Simulation summary

With DFT-HSE06, we obtain for the (010) facet of monoclinic In₂Rb₂As₂O (C2/m) (6.4 Å thin film) an electron affinity (EA) of 2.95 eV.

Calculations on NiAgCu3 (R3m) with DFT-PBEsol yield an average volume per atom of 12.3 Å3/atom.